First-principles data

N_O point defect close to the interface of amorphous SiO2 on amorphous InGaZnO4 (2.5 Å into the amorphous InGaZnO4 from interface 1, at a site bonded to 1 Ga + 1 In + 1 Zn) was studied in hybrid DFT (HSE06) (remark: one site in one model; a metastable level; the glass itself may hold the carrier; a nearby site is lower; a lower state of another sort isn't counted; includes a wider rearrangement of the stack; not converged with the cell's size; an unsure charge correction; its depth differs with its charge; this method missed its lab check), where its transition level above valence band of amorphous InGaZnO4 (+5/+4) equals 1.96 eV, its transition level below conduction band of amorphous InGaZnO4 (+5/+4) equals 0.66 eV, its transition level above valence band of amorphous SiO2 (+5/+4) equals 2.34 eV and its transition level below conduction band of amorphous SiO2 (+5/+4) equals 5.14 eV.